| Formula | Symmetry | System | Functional | Result |
|---|---|---|---|---|
| monoclinic hafnium oxide | - | niobium substituting for hafnium adjacent to silicon substituting for hafnium, charge +1, atom: Si with 4 O at 1.64 to 1.72 Å, part of the defect | DFT-r2SCAN | Bader charge of Si (ground state) 3.16 e |
| Ru₂Al₃ | #139 | silicon diffusion via vacancies, on the Al sublattice, in a pair with one Al vacancy | DFT-r2SCAN | Bader charge of Si (at the transition state) -0.13 e; magnetic moment of Si (at the transition state) 0 μB; relaxation volume (at the transition state) -7.8 Å³; shortest Si-Ru distance (at the transition state) 2.34 Å; shortest Si-Al distance (at the transition state) 2.57 Å |